Computed values

[DD-RSH-CAM] ZnTe (space group F-43m), interstitial Cr: d_min(Cr–Zn), q = +2 = 2.85 angstrom, d_min(Cr–Zn), q = +1 = 2.78 angstrom